Calculated properties

reaction NiCp(NO)* → Ni(Cp)* + NO* on Ni-terminated δ-Ni2Si(100) (axes b < a < c) precovered with 4.8 I per nm², 1.05 nm² cell by rev-vdW-DF2 (remark: this method missed its lab check on clean surfaces' barriers; no saddle was found on the path; it binds differently on the clean surface) => energy of the proposed path's top less that on the clean surface, both relative to the gas 1.18 eV
reaction Rh(CH2CHCHCH2)(Cp)* → Rh(Cp)* + CH2CHCHCH2* on Rh(111) precovered with 12.7 H per nm², 1.57 nm² cell by r2SCAN+rVV10//rev-vdW-DF2 (remark: the same calculation in rev-vdW-DF2 missed its lab check on clean surfaces' barriers; no saddle was found on the path; the slab's lower magnetic state isn't used; the clean surface's value is doubtful) => energy of the proposed path's top less that on the clean surface, both relative to the gas 2.08 eV